Simulation summary

Formula; Case; Method; Remark; Effective correlation energy U_eff at charge state 0 [eV]; Effective correlation energy U_eff at charge state -1 [eV]
near-interfacial interstitial C in a stack of nitrided SiO2 on the polar faces of 4H-SiC; 5.6 Å into the amorphous SiO2 from interface 2, the C face, (000-1), of 4H-SiC against nitrided SiO2, bonded to 2 O + 1 Si at charge +2, bonded to 1 O + 2 Si at charge -2; HISS; "one site in one model; includes a wider rearrangement of the stack; its rebonding leaves an atom further out short of a bond; involves a charge that breaks a bond of the interface's own; the defect moves or rebonds away from this site; not converged with the cell's size; the same calculation in HSE06 missed its lab check"; 1.79; 0.36